First-principles data

crystal & case & method & remark & result \\
\hline
cluster of 2 Sn atoms on the clean (100) surface of distorted cubic TaN & putative global minimum, unreacted with the surface & GGA-PBEsol & the same calculation in r2SCAN+rVV10 missed its lab check; the program warned about an electronic state; a soft, vacancy-free slab, unlike the real crystal & energy released per atom on forming the adsorbed cluster from free gas-phase atoms (positive if exothermic) 3.64 eV \\
an O vacancy in amorphous In-Zn oxide (In:Zn = 5:1) & 174-atom sample no. 7 & r2SCAN + transition-state theory & a learned potential made the glass; not checked against measurements; the highest saddle's energy is only estimated; corrected for the glass's own relaxation & base-10 logarithm of the defect diffusivity in cm²/s at 100 °C in the +2 charge state -14.2; base-10 logarithm of the defect diffusivity in cm²/s at 200 °C in the +2 charge state -11.5; base-10 logarithm of the defect diffusivity in cm²/s at 300 °C in the +2 charge state -9.7; base-10 logarithm of the defect diffusivity in cm²/s at 400 °C in the +2 charge state -8.5 \\